c-elemental silicon, Ca interstitial (Ca_i), charge +1, spin 1/2, about C3v symmetry, nucleus: Ca with 10 Si at 2.55 to 2.83 Å, part of the defect and with the most spin by r²SCAN on HSE06 geometries (remark: probably depends on the cell's size) -> ⁴³Ca quadrupolar coupling constant CQ 0.31 MHz, site spin magnetisation (Voronoi-cell integration) 0.068 electrons